Calculated properties

Compound & System & Functional & G₀W₀ margin of the topological class [eV] & Signed inversion gap at the G0W0 level (negative when bands are inverted) [eV] \\
\hline
loellingite FeAs₂ & start: r²SCAN & G0W0's levels and their symmetry (from r2SCAN, with HSE06's spin-orbit coupling) & 1.48 & 1.48 \\